First-principles data

Task: estimate the MACE-MPA-0 (machine-learned potential) result for Zr3TiO8 (space group I-42m) (+1.5% biaxial strain in the (001) plane).
Answer: atomic volume 11.8 A^3/atom

Task: estimate the CHGNet 0.3.0 (machine-learned potential) result for ordered Hf<sub>0.5</sub>Ti<sub>0.5</sub>Si (space group Pmc2<sub>1</sub>, orthorhombic) (uniaxial strain ε = +1.2% along [100]).
Answer: atomic volume 16.2 A^3/atom

Task: estimate the AM05 result for RuSi2 (space group Fm-3m).
Answer: atomic volume 14.8 A^3/atom

Task: estimate the PET-OMat-S+D3(BJ) (machine-learned potential) result for ordered Hf<sub>0.5</sub>Zr<sub>0.5</sub>O<sub>2</sub> (space group P-4m2, tetragonal) (uniaxial strain ε = +3% along [110]).
Answer: atomic volume 11.4 A^3/atom